formula & symmetry & functional & remark & net spin moment [Bohr magnetons per atom] \\
\hline
Br₆Cs₂GePb & P2₁/m, #11 & r²SCAN+rVV10 & - & 0.00 \\
K2GaAlTe4 & I-42m & r²SCAN+rVV10 & - & 0.00 \\
Na-Ga compound NaGa₃ & I-4m2, #119 & DFT (r2SCAN) & - & 0.00 \\
full-Heusler Pd₂ScSn & - & DFT (r2SCAN) & - & 0.00 \\
strontium copper silicide SrCu₂Si & P6₃/mmc, #194 & DFT (r2SCAN) & - & 0.00 \\
MoN2H & P3m1 & DFT (r2SCAN) & the magnetic order is undecided & 0.05 \\
INZr & P4₂/nmc, #137 & r²SCAN+rVV10 & - & 0.00 \\
potassium tin bismuth arsenide K₂Sn₂BiAs & Pmn2₁, #31 & DFT (r2SCAN) & - & 0.00 \\